α-quartz SiO2(0001) with 9.7 geminal silanols per nm², after adding 2.8 HCl per nm², one impact of a neutral 50 eV Ar atom, incident along the normal, on a line that passes 1.88 Å from Cl 2.1 Å above the top and 0.48 Å from H 0.6 Å above the top, slab at 0 K by r2SCAN molecular dynamics (remark: the total energy wasn't well conserved; one trajectory, not a mean) → max. recoil KE of any Si slab atom 3.68 eV, max. recoil KE of any O slab atom 17.68 eV, max. recoil KE of any H slab atom 4.44 eV, max. recoil KE of any Cl slab atom 2.61 eV